At the r2SCAN+U+rVV10 level, BrCl₄CuTe (C2) shows an E_f of -0.62 eV/atom. According to HSE, CsHgSb (Cmcm) has a theoretical electronic band gap of 0.91 eV. At the r2SCAN+rVV10 level, Ca₂La₂Se₃Te (R3̄m) shows a difference in reflectivity between polarization directions at a wavelength of 555 nm of 0 points. According to r2SCAN, with independent particles, La2Pd5GaO2 (I4/mmm) has a k_film(193 nm) of 1.35 and a film n at 193 nm of 1.60. According to r²SCAN, the (100) surface of ReRuOs (Ama2) has a work function Φ of 4.98 eV. At the r2SCAN+U level, As₂NiO₆ (P3̄1m) shows a bulk modulus of 175 GPa. At the r²SCAN level, copper oxide (Cu₁₅O₈) (R3̄m) shows a theoretical electronic band gap of 0.00 eV. According to r²SCAN, AsCdCl₂GeInSe (P3m1) has a V/N of 27.5 Å³ per atom. According to HSE, Zn2GaSbO6 (R3) has a theoretical electronic band gap of 3.48 eV. According to r2SCAN+rVV10, CdF₅InOZn (Cmm2) has a magnetization M of 0.00 μB per atom. At the r2SCAN, from the optical spectrum level, SrZn3Al2 (P6/mmm) shows a free-carrier plasma energy of 5.34 eV. At the r²SCAN level, scandium niobium oxide (ScNb₂O) (P4/nmm) shows a V/N of 14.8 Å³ per atom. At the r2SCAN+U level, orthorhombic CuTa2O6 (Pmmm) shows a theoretical electronic band gap of 1.67 eV. Experimentally, CuTa2O6 (phase not stated) has a band gap of 2.4 eV. At the r²SCAN level, the (110) face of intermetallic NiAl₂ (Fm3̄m) (spin polarization neglected) shows a work function Φ of 4.57 eV. According to HSE, LaGaGeO5 (Pbam) has a theoretical electronic band gap of 4.98 eV. According to GGA-PBEsol, Ti3Ta3N7 (R3) has a density ρ of 9.67 g/cc, a ΔE vs. competing phases of 33 meV per atom and a density of states at the Fermi level of 0.23 per eV per atom.